{"compound": "OH-terminated amorphous SiO2 (4.1 OH nm⁻²)", "system": "reaction O-H* + RuO4 → O-RuO3(OH)* at a full inhibitor layer of trimethoxy(phenyl)silane (bound by SiPh(OMe)3 + H* → SiC8H11O2* + CH4O; 2.1 per nm²), less one molecule per cell,, 1.45 nm² surface unit cell, gas-phase pressure of 10 Pa", "method": "transition-state theory on HSE06-D3(BJ)//r²SCAN+rVV10", "remark": "not checked against measurements; a lower path may exist; its electronic state is in doubt; one patch of a glass that a learned potential made; the product can fall back, so it assumes a further step that takes 1 s; the reference layer relaxed to a lower form; the slab has a lower form; with estimated vibrations", "log10 of the net rate per site in s⁻¹ at 150 °C, ignoring competing reactions": -24.8, "log10 of the net rate per site in s⁻¹ at 250 °C, ignoring competing reactions": -22.4, "log10 of the net rate per site in s⁻¹ at 350 °C, ignoring competing reactions": -20.7}
{"compound": "bare Mo(110)", "system": "reaction Si(nPr)(OMe)3 → Si(nPr)(OMe)2* + OMe* (Si(nPr)(OMe)3 = trimethoxy(propyl)silane), 1.12 nm² cell, gas at 10 Pa", "method": "transition-state theory on optB88-vdW//r²SCAN+rVV10", "remark": "r2SCAN+rVV10 missed its lab check on sticking probabilities; a lower path may exist; the adsorbed molecule has a nearly broken bond", "log10 of the net rate per site in s⁻¹ at 150 °C, ignoring competing reactions": 4.3, "log10 of the net rate per site in s⁻¹ at 250 °C, ignoring competing reactions": 4.3, "log10 of the net rate per site in s⁻¹ at 350 °C, ignoring competing reactions": 4.2, "log10 of the net rate per site in s⁻¹ at 450 °C, ignoring competing reactions": 2.8}
{"compound": "bare TiN(100)", "system": "reaction [C2H3O2]* + MoOF4 → F* + [C2H3O2]MoOF3* at a full inhibitor layer of acetic acid (bound by AcOH → C2H3O2* + ½ H2; 5.6 per nm²), 1.78 nm² cell, gas at 10 Pa", "method": "transition-state theory on r²SCAN+rVV10", "remark": "not checked against measurements; each molecule is taken to wait as the bound ion; its electronic state is in doubt; the adsorbed precursor is ionized, so this holds only at about one per cell; the product can fall back, so it assumes a further step that takes 1 s; with estimated vibrations", "log10 of the net rate per site in s⁻¹ at 250 °C, ignoring competing reactions": -1.5, "log10 of the net rate per site in s⁻¹ at 400 °C, ignoring competing reactions": -4.0, "log10 of the net rate per site in s⁻¹ at 550 °C, ignoring competing reactions": -5.8}
{"compound": "clean Ru(0001)", "system": "reaction Hacac → acac* + H* (by O-H scission; Hacac = acetylacetone (enol)), 1.01 nm² surface unit cell, gas-phase pressure of 10 Pa", "method": "transition-state theory on optB88-vdW//r²SCAN+rVV10", "remark": "r2SCAN+rVV10 missed its lab check on sticking probabilities; assumes that the H is carried off; with estimated vibrations", "log10 of the net rate per site in s⁻¹ at 150 °C, ignoring competing reactions": 3.5, "log10 of the net rate per site in s⁻¹ at 250 °C, ignoring competing reactions": 4.2, "log10 of the net rate per site in s⁻¹ at 350 °C, ignoring competing reactions": 3.4, "log10 of the net rate per site in s⁻¹ at 450 °C, ignoring competing reactions": 2.6}
{"compound": "amorphous Si3N4 with 4.3 NH2 and 4.3 NH per 100 Å² of surface", "system": "reaction C5H9O2* + H2 → tBuCOOH + H* at a full inhibitor layer of pivalic acid (bound by tBuCOOH + NH2* → C5H9O2* + NH3; 3.4 per nm²), 1.16 nm² surface unit cell, gas-phase pressure of 10 Pa", "method": "transition-state theory on HSE06-D3(BJ)//r²SCAN+rVV10", "remark": "r2SCAN+rVV10 missed its lab check on layers' densities and losses; a higher saddle may lie on the way; its edge-sharing tetrahedra may be unusually reactive; one patch of a glass that a learned potential made; the loss may only thin the layer; the slab has a lower form", "log10 of the net rate per site in s⁻¹ at 150 °C, ignoring competing reactions": -20.8, "log10 of the net rate per site in s⁻¹ at 250 °C, ignoring competing reactions": -16.5, "log10 of the net rate per site in s⁻¹ at 350 °C, ignoring competing reactions": -13.5, "log10 of the net rate per site in s⁻¹ at 450 °C, ignoring competing reactions": -11.4}
{"compound": "OH-terminated amorphous HfO2 (6.7 OH nm⁻²)", "system": "reaction Hf(NMe2)4 → HfC8H24N4(H)* (in which the surface's O-H bond parts, with what it took from the surface in brackets; Hf(NMe2)4 = tetrakis(dimethylamido)hafnium) at a full inhibitor layer of benzenethiol (bound by PhSH + OH* → C6H5S* + H2O; 4.2 per nm²), 1.19 nm² surface unit cell, gas-phase pressure of 10 Pa", "method": "transition-state theory on r²SCAN+rVV10", "remark": "not checked against measurements; a product has no bond to the surface, and might desorb; an unconfirmed saddle; one patch of a glass that a learned potential made; other bonds change too; the product can fall back, so it assumes a further step that takes 1 s; with estimated vibrations", "log10 of the net rate per site in s⁻¹ at 150 °C, ignoring competing reactions": -25.2, "log10 of the net rate per site in s⁻¹ at 250 °C, ignoring competing reactions": -21.5, "log10 of the net rate per site in s⁻¹ at 350 °C, ignoring competing reactions": -20.8}
{"compound": "OH-terminated amorphous TiO2 (4.1 OH nm⁻²)", "system": "reaction O-[C4H12NSi]* + Hf(NMe2)4 → O-Hf(NMe2)3* + [C4H12NSi]NMe2* (Hf(NMe2)4 = tetrakis(dimethylamido)hafnium) at a full inhibitor layer of bis(dimethylamino)dimethylsilane (bound by SiMe2(NMe2)2 + H* → SiC4H12N* + C2H7N; 2.0 per nm²), 1.46 nm² surface unit cell, gas-phase pressure of 10 Pa", "method": "transition-state theory on r²SCAN+rVV10", "remark": "not checked against measurements; from a constrained structure, not a true saddle; one patch of a glass that a learned potential made; the product can fall back, so it assumes a further step that takes 1 s; the true top may be higher; with estimated vibrations", "log10 of the net rate per site in s⁻¹ at 150 °C, ignoring competing reactions": -9.8, "log10 of the net rate per site in s⁻¹ at 250 °C, ignoring competing reactions": -11.6, "log10 of the net rate per site in s⁻¹ at 350 °C, ignoring competing reactions": -12.8}
{"compound": "clean W(110)", "system": "reaction Hf(NMe2)4 → C8H23HfN4* + H* (by C-H scission; Hf(NMe2)4 = tetrakis(dimethylamido)hafnium) at a full inhibitor layer of benzotriazole (bound by benzotriazole → C6H5N3*; 2.0 per nm²), less one molecule per cell,, 1.48 nm² surface unit cell, gas-phase pressure of 10 Pa", "method": "transition-state theory on rev-vdW-DF2//r²SCAN+rVV10", "remark": "not checked against measurements; with estimated vibrations", "log10 of the net rate per site in s⁻¹ at 150 °C, ignoring competing reactions": 4.1, "log10 of the net rate per site in s⁻¹ at 250 °C, ignoring competing reactions": 4.1, "log10 of the net rate per site in s⁻¹ at 350 °C, ignoring competing reactions": 4.0}
{"compound": "OH-terminated amorphous Al2O3 (7.2 OH nm⁻²)", "system": "reaction O-H* + SiHCl3 → O-SiHCl2* + HCl, 1.11 nm² surface unit cell, gas-phase pressure of 10 Pa", "method": "transition-state theory on optB88-vdW//r²SCAN+rVV10", "remark": "r2SCAN+rVV10 missed its lab check on sticking probabilities; includes a surface proton's move; one patch of a glass that a learned potential made; other bonds change too; the slab has a lower form", "log10 of the net rate per site in s⁻¹ at 150 °C, ignoring competing reactions": 4.3, "log10 of the net rate per site in s⁻¹ at 250 °C, ignoring competing reactions": 4.3, "log10 of the net rate per site in s⁻¹ at 350 °C, ignoring competing reactions": 4.2, "log10 of the net rate per site in s⁻¹ at 450 °C, ignoring competing reactions": 4.1}
{"compound": "bare Cu(111)", "system": "reaction [C5HF6O2]* + Hf(NMe2)4 → NMe2* + [C5HF6O2]Hf(NMe2)3* (Hf(NMe2)4 = tetrakis(dimethylamido)hafnium) at a full inhibitor layer of hexafluoroacetylacetone (enol) (bound by Hhfac → C5HO2F6* + ½ H2; 2.7 per nm²), less one molecule per cell,, 1.48 nm² cell, gas at 10 Pa", "method": "transition-state theory on rev-vdW-DF2//r²SCAN+rVV10", "remark": "not checked against measurements; the product can fall back, so it assumes a further step that takes 1 s; with estimated vibrations", "log10 of the net rate per site in s⁻¹ at 150 °C, ignoring competing reactions": -9.7, "log10 of the net rate per site in s⁻¹ at 250 °C, ignoring competing reactions": -11.4, "log10 of the net rate per site in s⁻¹ at 350 °C, ignoring competing reactions": -12.5}
{"compound": "clean Co(0001)", "system": "reaction CoCp2 → Co(C5H5)* + C5H5* (CoCp2 = bis(cyclopentadienyl)cobalt), 0.84 nm² surface unit cell, gas-phase pressure of 10 Pa", "method": "transition-state theory on r²SCAN+rVV10", "remark": "this method missed its lab check on sticking probabilities; crowded by its periodic images; from a constrained structure, not a true saddle; the adsorbed molecule has a nearly broken bond; with estimated vibrations", "log10 of the net rate per site in s⁻¹ at 150 °C, ignoring competing reactions": 3.6, "log10 of the net rate per site in s⁻¹ at 250 °C, ignoring competing reactions": 4.2, "log10 of the net rate per site in s⁻¹ at 350 °C, ignoring competing reactions": 4.2, "log10 of the net rate per site in s⁻¹ at 450 °C, ignoring competing reactions": 4.2}